DFT results

Crystal	System	Theory	Remark	Transition-state energy relative to the isolated neutral site and gas-phase H$_2$ [eV]
regular Al-O bonding site near the all-amorphous interface of Al$_2$O$_3$ on InGaZn$_4$O$_7$	1.3 Å into the amorphous Al2O3 from interface 2, total charge 0, reaction: Al-O + H2 → Al-H + H-O	HISS	one path at one site in one model; more than one step, with one saddle converged; not checked against measurements	2.91
an O vacancy near the interface of amorphous HfO2 on amorphous InGa3Zn2O8	0.2 Å into the amorphous HfO2 from interface 1, total charge 0, reaction: the O vacancy + H2 → 2 H on its cations	HISS	one path at one site in one model; may include a change elsewhere in the stack; not checked against measurements	1.49